Computed values

Compound, Case, Method, Remark, Excess stress per face along the cell's 7.36 Å edge (positive if tensile) [N/m], Excess stress per face perpendicular to the cell's 7.36 Å edge (positive if tensile) [N/m], Magnitude of the shear excess stress per face along the cell's 7.36 Å edge [N/m]
a free-standing (111) film of 5 cation layers cut from polar orthorhombic (Pca21) Hf0.5Zr0.5O2, "polar axis c, Hf and Zr in alternate planes, at +3% biaxial strain, with 1 × (OH⁻ added on the positive face and H⁺ added on the negative face) per 48 Å² cell", r2SCAN+rVV10, not checked against measurements; includes the effect of the field from its faces' net charge, 3.67, 2.36, 0.48